Computed values

## monoclinic ZrO2 [P21/c], Mg on Zr's site next to N on O's site, in its lowest form at each charge
r2SCAN results
remark: its two charges lie on unlike sites or axes; not checked against measurements
transition level above valence band (+1/0): 1.45 eV
pressure coefficient of the transition level's height above the valence band (+1/0): -7 meV/GPa
pressure coefficient of the transition level's depth below the conduction band (+1/0): 8 meV/GPa

## Ni_i in amorphous In₂O₃, mean over cells' lowest sites
DD-PBE0 on r2SCAN geometries results
remark: not checked against measurements; a learned potential made the glass; charge or spin leaves the guest in some cells; an electronic state is unsure; this method may prefer other sites
transition level above valence band (+3/+2): 1.51 eV

## inner-site C_N defect in an isolated WSi₂N₄ monolayer
rev-vdW-DF2 results
remark: a shallow level, mostly set by the cell's size; depends on the cell's size; such values missed their lab check
transition level above valence band (0/-1): 0.42 eV
transition level below conduction band (0/-1): 1.66 eV
transition level relative to the vacuum level (0/-1): -4.92 eV

## orthorhombic Sb2Se3 [Pnma], Ta on Sb's site, on the 4c site with 5 Se neighbours at a mean 2.84 Å
r2SCAN+rVV10 with HSE06 band edges results
remark: spin-orbit coupling matters here, and is left out; less sure for a partly filled d or f shell
transition level above valence band (+2/+1): 1.10 eV
transition level below conduction band (+2/+1): 0.31 eV